Computed values

When tantalum in an interstitial position (Taᵢ) in silicon (charge 0, spin 1/2, about C3v symmetry, nucleus: Si with 4 Si at 2.32 to 2.40 Å and 1 Ta at 2.52 Å, 2.52 Å from the atom with the most spin) is calculated with PBEsol on HSE06 geometries (remark: sensitive to the k-mesh; the isotropic part lacks core polarization), the ²⁹Si isotropic hf coupling (A_xx + A_yy + A_zz)/3 is -4.11 MHz and the silicon-29 dipolar hyperfine coupling constant (A∥ − A_iso)/2 is -0.95 MHz.
We ran DD-PBE0 on HSE06 geometries on a carbon-site vacancy (VC) in beta-silicon carbide (3C polytype, charge +1, spin 1/2, about Cs symmetry, nucleus: Si with 4 C at 1.87 to 1.88 Å, 4.5 Å from the atom with the most spin, mean of 4 alike) (remark: the isotropic part lacks core polarization) and found that its ²⁹Si isotropic hf coupling (A_xx + A_yy + A_zz)/3 is -10.2 MHz and its silicon-29 dipolar hyperfine coupling constant (A∥ − A_iso)/2 is -0.53 MHz.
We ran HSE06 on carbon replacing silicon (CSi) in β-silicon nitride (charge -1, spin 1/2, about C1 symmetry, nucleus: Si with 4 N at 1.72 to 1.79 Å, 3.0 Å from the atom with the most spin) (remark: this charge is never the stable one; the isotropic part lacks core polarization) and found that its ²⁹Si isotropic hf coupling (A_xx + A_yy + A_zz)/3 is -65.4 MHz and its silicon-29 dipolar hyperfine coupling constant (A∥ − A_iso)/2 is -3.93 MHz.
We ran PBEsol on HSE06 geometries on the germanium–nitrogen complex (GeSi–NO) in alpha-quartz silicon dioxide (charge 0, spin 1/2, about C1 symmetry, nucleus: Si with 3 O at 1.60 to 1.61 Å and 1 N at 1.71 Å, 1.71 Å from the atom with the most spin) (remark: the isotropic part lacks core polarization) and found that its ²⁹Si isotropic hf coupling (A_xx + A_yy + A_zz)/3 is 34.7 MHz and its silicon-29 dipolar hyperfine coupling constant (A∥ − A_iso)/2 is 0.80 MHz.